DFT results

1. diamond cubic Si (Fd-3m), interstitial B, charge -1: r2SCAN meta-GGA (remark: rough, as its electronic state depends on the k-points) B self-force constant along the softest principal axis 7.9 eV/Å², intermediate principal on-site spring constant k_mid of boron 10.0 eV/Å², on-site IFC of B (stiffest axis) 23.4 eV/Å²